Computed values

| Formula | System | Theory | Remark | H trapping energy relative to the H interstitial 5.8 Å into Al0.25Ga0.75N (positive = bound), E_F at the gap center of Al0.25Ga0.75N [eV] | Energy to release H into an interstitial site 5.8 Å into Al0.25Ga0.75N, Fermi level at the Al0.25Ga0.75N conduction-band minimum [eV] |
|---|---|---|---|---|---|
| Ga vacancy with added H near the interface of Si3N4 on the polar faces of Al0.25Ga0.75N | 3.2 Å inside Al0.25Ga0.75N from interface 1, where its (0001) metal face meets Si3N4 | HSE06 hybrid DFT | one site in one model; not checked against measurements | 2.87 | 2.44 |